At the transition-state theory on r2SCAN+rVV10 (no better than guessing on published processes) level, the initial uptake of HfCl4 after the inhibitor diethyl disulfide (100 Pa; a full layer wherever it stays) on bare tungsten(110) versus amorphous SiO$_{2}$, OH coverage 4.1 nm⁻² (precursor partial pressure 10 Pa) (remark: this method missed its lab check on sticking probabilities; first steps on ideal surfaces, not a film's selectivity; one patch of a glass that a learned potential made; the limits are for a further step that takes 1 s or no time; the slab has a lower form; this approach missed its lab check on selectivity; uptake on W(110) is rough) shows a lower bound on log10(r$_{uptake}$ on W(110) / r$_{uptake}$ on SiO$_{2}$) at 150 °C of -11.5, a lower bound on log10(r$_{uptake}$ on W(110) / r$_{uptake}$ on SiO$_{2}$) at 250 °C of -12.8, a lower bound on log10(r$_{uptake}$ on W(110) / r$_{uptake}$ on SiO$_{2}$) at 350 °C of -13.5, an upper limit of the common logarithm of the uptake rate on W(110) divided by that on SiO$_{2}$, 150 °C of -4.6, an upper limit of the common logarithm of the uptake rate on W(110) divided by that on SiO$_{2}$, 250 °C of -4.6 and an upper limit of the common logarithm of the uptake rate on W(110) divided by that on SiO$_{2}$, 350 °C of -4.5.